Simulation summary

Compound	System	Method	Remark	Net Bader charge per area of the S [e/nm²]
fcc Rh(111) junction with an S areal density of 7.1 × 10¹⁸ m⁻² between the two Rh leads	from the lower lead upward, close-packed rows aligned, the leads mutually twinned	r2SCAN	an idealized interface	-2.6